DFT results

crystal & space group & theory & remark & ΔE$_{f}$ [eV per atom] \\
\hline
CaMgTe4 & P21/c & PBE & doubtful: it includes the strain energy of another functional's geometry & -0.8 \\